Within DFT-PBEsol, the band of the bend of OH bonded to two In (one mode per cell) at the reacting site before the step O-H* + SiMe3(NMe2) → O-SiMe3* + HNMe2 on hydroxylated (111) facet of bixbyite-structured In$_2$O$_3$ with 3.4 bridged OH groups/nm² (in-plane cell area of 1.8 nm²) (remark: such values missed their lab check in r2SCAN+rVV10) is found to have a harmonic frequency of 748 cm⁻¹. The complex formed by a Mg substitutional on Zn and a Zn-on-Ga antisite in InGaZnO$_4$ (space group P2/m, #10) (Ga and Zn ordered in rows, charge 0, spin 1/2, about C1 symmetry, nucleus: O with 1 Mg at 2.00 Å and 3 In at 2.17 to 2.18 Å, 2.85 Å from the atom with the most spin) was studied in DFT-HSE06, where its PAW-sphere p spin population of the atom equals 0.025 electrons. Within r²SCAN on r²SCAN+rVV10 geometries, a Mo atom (in Cl2HMoO; bonded to O, H and 2 Cl, and to Si of the surface) of reacted MoO2Cl2 (split into Cl2HMoO (with H from the slab, on Si) and O (on Si)) on Si(100)-(2×1) with the dangling bond of every dimer atom saturated by one H (surface coverage 0.85 nm⁻²) (remark: other products may be lower; less sure, as electrons probably drifted into a level that the hole pulls down) is found to have a Bader charge of Mo with the core hole (hole charge included) of 1.34 e and a number of electrons gained by the adsorbate on core-hole formation from Bader analysis, which overestimates the charge transfer of 0.80. C$_2$H$_4$/a-SiO$_2$ with 4.1 surface Si-CH$_3$ groups per nm² (intact molecule, surface coverage 0.69 nm^-2) was studied in RPBE-D3//r²SCAN+rVV10 (remark: not checked against measurements; one small patch, and a learned potential made the glass; at best metastable, as a reacted form is lower in r2SCAN+rVV10), where its E$_{ads}$ (negative for stable adsorption) equals -0.35 eV. Within scalar-relativistic r²SCAN, the Ne–Cr pair (neutral atoms, isolated) (spin treatment: unrestricted, state: lowest found) (remark: spin-contaminated, so the true ground state's may differ) is found to have a 2M_S at R = 1.5 Å of 4. An N atom (bonded to 2 C and Si) of intact adsorbed SiH(NMe2)3 on bare TiN(100) (coverage 0.86 per nm²) was studied in r²SCAN ΔSCF on r²SCAN+rVV10 geometries (remark: its lab check passed, but had no case like this; the hole is probably overscreened in this small cell), where its nitrogen 1s electron binding energy below the Fermi level after calibration against a single experimental peak equals 399.45 eV, its N 1s binding energy shift relative to the substrate peak equals 2.23 eV and its final-state component of the N 1s CLS (referenced to the substrate line) equals 1.90 eV. Within optB88-vdW//rev-vdW-DF2, the reaction cyclo[C(CHC)CCHCHCH]* → cyclo[C(CHC)CCCHCH]* + H* on Ru(0001) (remark: the same calculation in rev-vdW-DF2 missed its lab check) is found to have a forward barrier E$_a$,fwd, referenced to the adsorbed reactant of 0.71 eV. Within transition-state theory on optB88-vdW//r²SCAN+rVV10, bis(ethylcyclopentadienyl)ruthenium adsorbed on a full inhibitor layer of butylphosphonic acid (bound by BuPO3H2 → PC4H10O3* + ½ H2; 5.4 per nm²) on W (110), bare (A = 1.48 nm² per cell) (remark: not checked against measurements; with estimated vibrations) is found to have a log10 of the molecular desorption rate constant in s⁻¹ at 150 °C of 10.6, a log10 of the molecular desorption rate constant in s⁻¹ at 250 °C of 12.1 and a log10 of the molecular desorption rate constant in s⁻¹ at 350 °C of 13.1. Si dangling bond with two N and one O back bonds near the Si(001)/Si$_2$N$_2$O interface (3.5 Å into the amorphous Si2N2O from interface 1, total charge +1, reaction: among the atoms of Si-H + H on an anion, a step that breaks O-H and forms H-H) was studied in HISS (remark: one path at one site in one model; the H2 is bound to the site; not checked against measurements), where its relative energy of the initial configuration (zero: isolated neutral dangling bond + gaseous H$_2$ + hole at the top of the Si valence band) equals -0.88 eV. Within r²SCAN-D4//ωB97X-D3(BJ), the dissociative (e,2e) ionization of gas-phase Mo(CO)₄(N₂) to CO⁺ and neutral Mo(CO)₃(N₂) (remark: not checked against measurements) is found to have a 0 K thermochemical threshold energy of 15.53 eV. Within ωB97M-V//ωB97X-D3(BJ), the gas-phase ligand-exchange reaction SiHCl$_3$ + BCl$_3$ → SiCl$_4$ + BHCl$_2$ (remark: not checked against measurements) is found to have an enthalpy change of the reaction at 298 K of -14.5 kJ/mol, a reaction free energy ΔG at 100 °C and 1 bar of -12.8 kJ/mol, a reaction free energy ΔG at 200 °C and 1 bar of -12.3 kJ/mol, a reaction free energy ΔG at 300 °C and 1 bar of -11.7 kJ/mol and a reaction free energy ΔG at 400 °C and 1 bar of -11.2 kJ/mol. A Zn atom (bonded to 5 O at 2.01 to 2.33 Å) in amorphous indium-zinc oxide (1:2 In:Zn) (quenched structure 1, no defects) was studied in HSE06 on r²SCAN geometries (remark: such values missed their lab check; a learned potential made the glass), where its C_Q (e²qQ/h) of ⁶⁷Zn equals -15.9 MHz.